DFT results

We ran HSE06@PBE on a 2D sheet of ordered W0.5Mo0.5S2 and found that its calculated band gap is 2.4 eV.
When AsP2 [C2/m, monoclinic] is calculated with PBE+D3(BJ), the calculated band gap is 0.0 eV.
When tetragonal LaOCl [P4/nmm] (-3% biaxial strain in the (001) plane) is calculated with HSE06@PBE, the calculated band gap is 6.1 eV.
We ran HSE06@PBE on PbZnSSe [P3m1, trigonal] and found that its calculated band gap is 1.2 eV.
In experiments on CuAl0.5Ga0.5Se2 (alloy), the band gap is 2.21 eV (single crystal, 10 K, from A exciton series, wavelength-modulated reflectivity). We ran LDA on Cu2GaAlSe4 [I-4, tetragonal] and found that its calculated band gap is 0.6 eV.
When Pb2HfZrO6 [P4/mmm, tetragonal] (P = 5 GPa) is calculated with r2SCAN, the calculated band gap is 2.9 eV.
We ran HSE06 on YAl2N3 [P-3m1] and found that its calculated band gap is 2.6 eV.
When alpha-MgSO4 is calculated with PBE0@PBE, the calculated band gap is 8.5 eV.